HSE12s predicts that C₂N₂S₃ (space group Pnma, orthorhombic) (P = 4 GPa) has a theoretical band gap of 3.45 eV.